| Formula | Symmetry | Case | Functional | Cell volume per atom [Å^3/atom] |
|---|---|---|---|---|
| Bi$_{2}$Sb$_{4}$SeTe$_{8}$ | Cm | - | PBE+D3(BJ) | 31.6 |
| ordered CdSe$_{0.2}$Te$_{0.8}$ | R3m | (0001) biaxial strain, ε = -3.6% | PET-OMat-S (machine-learned potential) | 33.5 |